the hcp Ru(0001) / 7 atomic planes of N-terminated rock-salt TiN(111) / fcc Rh(111) junction, listed from the bottom up, matched at 9:7:9 surface cells, strained by up to 1.4%, each crystal's close-packed rows turned from the last one's by 19° then 19° / r²SCAN (remark: this method missed its lab check; an idealized interface; it has moments that may be an artifact) / work of adhesion (between the lower Ru and the TiN): 2.55 J/m² / work of adhesion (between the TiN and the upper Rh): 2.03 J/m²
gas-phase dissociative electron attachment e⁻ + CH2NH2 → CH2=NH + H⁻, parent molecule: aminomethyl radical / B2GP-PLYP-D3(BJ)//ωB97X-D3(BJ) (remark: not checked against measurements) / thermochemical threshold energy at 0 K: 1.08 eV
the reaction SiH2Cl2* → SiH2Cl* + Cl* on Co/Si-terminated CoSi(100) precovered with 20.5 Co per nm², 1.17 nm² cell / harmonic transition-state theory on rev-vdW-DF2 (remark: this method missed its lab check on clean surfaces' barriers; it may split as it lands; the saddle is mainly another motion than the bond's breaking; further bonds break past the saddle) / log10 of the forward rate constant in s⁻¹ (200 °C): 11.6 / log10 of the forward rate constant in s⁻¹ (300 °C): 11.7 / log10 of the forward rate constant in s⁻¹ (400 °C): 11.8
borosilicate glass with four B to 15 Si (modelled as Si30B8O72), one H2 molecule, at one cell's lowest site, centred 3.07 Å from the nearest atom of the undisturbed glass, closest contact H to O 2.75 Å, at rest / r²SCAN+rVV10 (remark: the glass is a bond-switching model) / Bader charge of the molecule: 0.00 e / bond length in the molecule: 0.746 Å / largest displacement of an atom of the glass: 0.03 Å / strain energy of the glass: 0.00 eV
Ta(CH3O)N adsorbed on the nitrogen-terminated (10-11) face of epsilon-phase TaN / rev-vdW-DF2 / shortest bond from adsorbate Ta to surface N: 1.99 Å / shortest bond from adsorbate Ta to surface Ta: 2.86 Å / shortest bond from adsorbate N to surface Ta: 2.09 Å / C-H bond length within the adsorbate: 1.10 Å / Ta-O bond length within the adsorbate: 1.89 Å / C-O bond length within the adsorbate: 1.41 Å
bare Au(111), ordered monolayer of the alkyne C20H38 (R-C≡CH → RCC* + ½ H2, R = octadecyl), 5.49 molecules per nm², 2 per cell / optB88-vdW on rev-vdW-DF2 geometries (remark: not checked against measurements; noisy by about 0.05 eV; without the herringbone reconstruction) / work function of the uncoated surface: 5.49 eV
AlMe2Cl adsorbed on hydroxylated monoclinic ZrO2(001), with 7.5 bridging OH per nm², coverage 0.93 per nm², intact / RPBE-D3//r²SCAN+rVV10 (remark: not checked against measurements) / adsorption energy (against half a free [AlMe2Cl]2 molecule): -1.14 eV
bare copper(111), N,N-dimethylaniline adsorbed, slab cell with a surface area of 0.88 nm² / optB88-vdW//r²SCAN+rVV10 (remark: not checked against measurements) / molecular adsorption energy (negative if bound): -1.09 eV
bare ruthenium(0001), reaction [C4H7O]* + HfI4 → I* + [C4H7O]HfI3* at a full inhibitor layer of butanal (bound by butanal → C4H7O* + ½ H2; 3.8 per nm²), slab cell with a surface area of 1.57 nm² / r²SCAN+rVV10 (remark: not checked against measurements; from a constrained structure, not a true saddle; the top may be a constrained point on the way into the layer) / transition-state energy (relative to the separated reactants): -0.35 eV
H2S(ads) on clean W(110), coverage 0.88 per nm², reacted: split into S (on W) and 2 × H (on W), 2 S-H bonds opened / vdW-DF2 (remark: the same calculation in r2SCAN+rVV10 missed its lab check; other products may be lower) / reactive adsorption energy from the gas (negative if exothermic): -3.68 eV
gas-phase reaction BCl(OiPr)2 → B(OiPr)2 + Cl / CCSD(T)//PBE0-D3(BJ) (remark: not checked against measurements) / bond dissociation enthalpy at 298 K: 510.5 kJ/mol
cubic Nb (Im-3m), exchange of a solute Hf atom with a neighboring Nb vacancy, hop length 2.86 Å, hop vector (0.5, 0.5, 0.5) in units of the lattice vectors a, b, c / r²SCAN (remark: not checked against measurements) / energy barrier: 0.51 eV
rhombohedral LiNbO3 (R3c), structure type LiNbO3, compressive load ∥ [0001], other σij = 0 / r²SCAN (remark: past the first instability in r2SCAN) / transverse strain (perpendicular to the load and to [2-1-10], at 27% compressive strain): 5.3 % / transverse strain (perpendicular to the load and to [2-1-10], at 28% compressive strain): 5.2 % / transverse strain (perpendicular to the load and to [2-1-10], at 28.5% compressive strain): 5.2 % / transverse strain (perpendicular to the load and to [2-1-10], at 29% compressive strain): 5.2 % / transverse strain (perpendicular to the load and to [2-1-10], at 29.5% compressive strain): 5.1 % / transverse strain (perpendicular to the load and to [2-1-10], at 30% compressive strain): 5.1 %
gas-phase bond fission of PdF2 yielding PdF + F / B2GP-PLYP-D3(BJ)//ωB97X-D3(BJ) (remark: not checked against measurements; a ground state's spin is unsure) / bond dissociation energy at 0 K: 2.94 eV
plasma-free, thermal ALD of TiSi2 on the Si-terminated (111) face of its C54 polymorph, dosing Ti(N(CH3)2)4 before SiH3Cl, doses: 10 Pa for 2 s then 100 Pa for 10 s, with 5 s purges / a mean-field microkinetic model on r²SCAN+rVV10//rev-vdW-DF2 (worse than guessing on published processes) (remark: this model missed its lab check; growth from the precursor alone may be false; the model has no sink for the precursor's carbon, so any that stays limits growth; saturation is unsure, as dense layers rebuild the surface; no growth of TiSi2, with solid SiC favoured; that may be false, as this functional puts deposition too far uphill) / net Si growth per cycle (100 °C): 0.00 atoms/nm² / net Ti growth per cycle (100 °C): 0.00 atoms/nm² / net Si growth per cycle (200 °C): 0.013 atoms/nm² / net Ti growth per cycle (200 °C): 0.0063 atoms/nm²
Si(100)-(2×1), with one NH2 and one H on each dimer, and every NH2 on the same side of the row, band of the antisymmetric Hf-Cl stretch of Cl bonded to Hf (mixed with the motion of the slab's own bonds; one mode per cell) at the reacting site after the step N-H* + HfCl4 → N-HfCl3* + HCl, 1.2 nm² cell / PBEsol (remark: the product may have lower forms) / mean length of the stretching bonds: 2.402 Å
hydroxylated rutile SnO2(110), with 4.7 terminal OH and 4.7 bridging OH per nm², band of the bend of OH bonded to two Sn (the higher in wavenumber of 2 such; 6 modes per cell), A_cell = 1.3 nm² / rev-vdW-DF2 (remark: such values missed their lab check in r2SCAN+rVV10) / harmonic wavenumber (intensity-weighted mean): 1186 cm-1
amorphous InGaZnO4, In atom (bonded to 4 O at 2.06 to 2.10 Å), pristine structure from quench run 7 / r²SCAN with semicore states (remark: such values missed their lab check, which had only other elements; a learned potential made the glass; the sign means little, as η is near 1) / quadrupole coupling C_Q of ¹¹⁵In: -199 MHz
gas-phase reaction Pt(CH3)3Cp → Pt(CH3)2 + cyclo[CH(CH3)CHCHCHCH] / CCSD(T)//PBE0-D3(BJ) (remark: not checked against measurements) / reaction enthalpy at 298 K: 145.3 kJ/mol
adsorbed CH2NH on Si-terminated Mo3Si(110) / RPBE//rev-vdW-DF2 (remark: the same calculation in rev-vdW-DF2 missed its lab check) / adsorption energy (negative if bound): -0.93 eV / formation energy (against CH4(g), NH3(g) and H2(g)): 1.52 eV
additional platinum atom in the amorphous TaN matrix, seeded in the largest open-volume sites and relaxed, site-averaged / PBEsol on r²SCAN geometries (remark: the same calculation in r2SCAN missed its lab check; a learned potential made the glass; other atoms move most in some hops; single hops understate the barrier to diffusion) / barrier of the easiest single hop: 1.96 eV / solution energy at the easiest hop's saddle (against bulk Pt): 2.30 eV
gaseous NbBr, name: niobium monobromide / ωB97M-V//ωB97X-D3(BJ) (remark: not checked against measurements; a ground state's spin is unsure) / adiabatic electron affinity: 1.12 eV / anion vertical detachment energy: 1.22 eV
slab model of the orthorhombic Pbcn HfO2 (111) surface (free-standing, 4 cation layers), bare slab, Miller indices for a 4.9 × 5.7 × 5.2 Å cell / r²SCAN+rVV10 (remark: not checked against measurements; it may have no barrier to the lower form; only metastable; the k-mesh can miss a band edge) / ionisation energy (mean of both faces): 7.04 eV / electron affinity (mean of both faces): 2.48 eV / calculated band gap (counting any surface states): 4.6 eV
(111)-oriented bixbyite Sc2O3 with a clean surface, reaction Sc* + TiCl4(g) → [1 Ti in Sc's place, with 1 Cl adsorbed]* + ScCl3(g) at a top Sc atom (originally bonded to 5 O), A = 1.67 nm² per surface cell / RPBE//r²SCAN+rVV10 (remark: not checked against measurements) / reaction energy of the conversion: -0.62 eV
cubic GaAs (F-43m), arsenic recoil atom, 4-fold coordinated by Ga, 144 atoms in the cell, 0 K, knock-on direction ≈3° from [111] and 68° from an outward bond vector, Ga atom 4.2 Å ahead and 2.1 Å off that line / r²SCAN molecular dynamics (remark: not checked against measurements) / threshold displacement energy (for any lasting damage): 11.4 eV / threshold displacement energy (for a Frenkel pair, not necessarily of the struck atom): 11.4 eV
O adsorbed on free-standing single-layer 2H-WS2 / HSE06 (remark: such sites, shapes and spins missed their lab check) / net spin moment (charge 0): 0.0 μB / distance from the O atom to its nearest neighbour, S (charge 0): 1.47 Å / height of the O atom above the sheet's outer atomic plane (charge 0): 1.37 Å / Bader charge of the O atom (charge 0): -1.27 e
β-Si3N4(0001) terminated with 6.0 NH2 and 6.0 NH groups per nm², reaction N-HfCl2(NH2)* + NH3 → N-HfCl(NH2)2* + HCl (co-reactant's ligand exchange; following N-H* + HfCl4 → N-HfCl3* + HCl and then N-HfCl3* + NH3 → N-HfCl2(NH2)* + HCl; the grafted Hf is bonded to one N and three NH2 of the surface), lateral cell area of 1.50 nm² / transition-state theory on ωB97M-V//r²SCAN+rVV10 (remark: r2SCAN+rVV10 missed its lab check on barriers; the products lie above the transition state) / log10 of the rate constant of crossing the barrier in s⁻¹ (from an intermediate, 300 °C): 2.7 / log10 of the rate constant of crossing the barrier in s⁻¹ (from an intermediate, 400 °C): 4.2
gaseous Te(SMe)2, name: bis(methanethiolato)tellurium / B2GP-PLYP-D3(BJ)//ωB97X-D3(BJ) (remark: not checked against measurements) / vertical ionization energy: 8.21 eV / adiabatic ionization energy: 7.81 eV / adiabatic electron affinity: 1.06 eV / anion vertical detachment energy: 2.17 eV
amorphous In-Ga-Zn oxide (In:Ga:Zn = 2:1:2), O atom (neighbours Ga at 1.87 Å (which has 4 O), Zn at 1.99 Å (4 O), In at 2.16 Å (6 O); 2.61 Å from the defect) at interstitial H (charge 0; as H on metal; nearest metals Zn at 1.7 Å, Zn at 2.8 Å, Ga at 2.9 Å, In at 3.2 Å and In at 3.3 Å) / LAK on r²SCAN geometries (remark: a learned potential made the glass; the structure isn't a minimum in HSE06; this form is never the stable one in HSE06) / net s spin on the atom (in its PAW sphere): 0.004 electrons / net p spin on the atom (in its PAW sphere): 0.075 electrons
B31 RhSi / r²SCAN (remark: not checked against measurements) / ballistic conductance per area (across the (001) plane): 0.242 ×10¹⁵ S/m² / ballistic conductance per area (across the (100) plane): 0.118 ×10¹⁵ S/m² / ballistic conductance per area (across the (010) plane): 0.379 ×10¹⁵ S/m² / ballistic conductance per area (across the (110) plane): 0.334 ×10¹⁵ S/m² / ballistic conductance per area (across the (101) plane): 0.180 ×10¹⁵ S/m² / ballistic conductance per area (across the (011) plane): 0.360 ×10¹⁵ S/m²
one manganese atom on an unsupported, defect-free monolayer of InSe / rev-vdW-DF2 on r²SCAN+rVV10 geometries (remark: not checked against measurements; the top is a crossing of two electronic states; may not be converged) / barrier to pass through the sheet from its deepest site: 0.71 eV
a 4-atom Rh cluster on bare NiAl(110), unreacted with the surface / r²SCAN+rVV10 (remark: this method missed its lab check; a larger cell may hold a lower, longer shape) / energy of the heaped or upright form less the flat-lying form: 1.64 eV